DFT results

orthorhombic ordered Ti$_{2}$CTe$_{0.5}$Se$_{1.5}$ (Amm2, No. 38) / LDA (remark: doubtful: it includes the strain energy of another functional's geometry) / mixing energy relative to Ti$_{2}$CTe$_{2}$ and Ti$_{2}$CSe$_{2}$ in the I4/mmm structure -3.186 meV per atom